First-principles data

Q: What does SCAN give for a 2D sheet of InGaS2 (bilayer, one layer rotated by 180°, S directly above Ga) (remark: doubtful)?
A: The electron affinity (EA) is 4.15 eV.

Q: What does HSE give for a 2D sheet of BiSbSeTe2 (bilayer, one layer rotated by 180°, Te directly above Sb)?
A: The theoretical bandgap is 0.74 eV.